| Formula | Case | Theory | Calculated energy gap [eV] | measured |
|---|---|---|---|---|
| alpha-mercury sulfide | -2% biaxial strain in the (0001) plane | HSE06 | 1.84 | unstrained HgS (cinnabar (alpha), P3121): band gap 2.1 eV (direct) |